Simulation summary

alpha-Al2O3 (R-3c), Ga on Al's site next to Mg on Al's site, charge +2, spin 3/2, about C1 symmetry, nucleus: Ga with 6 O at 1.87 to 2.08 Å, part of the defect, 4.92 Å from the atom with the most spin by HSE06 (remark: the isotropic part lacks core polarization) -> ⁶⁹Ga A-tensor eigenvalue of least magnitude -2.67 MHz, ⁶⁹Ga principal hyperfine coupling constant (second largest in magnitude) -3.62 MHz, largest-magnitude principal value of the ⁶⁹Ga hyperfine tensor -3.63 MHz
wurtzite gallium nitride (P63mc), Ta_Ga center, charge +1, spin 1/2, about Cs symmetry, nucleus: Ga with 4 N at 1.93 to 1.97 Å, 3.19 Å from the atom with the most spin by HSE06 (remark: the isotropic part lacks core polarization) -> ⁶⁹Ga A-tensor eigenvalue of least magnitude 168 MHz, ⁶⁹Ga principal hyperfine coupling constant (second largest in magnitude) 168 MHz, largest-magnitude principal value of the ⁶⁹Ga hyperfine tensor 182 MHz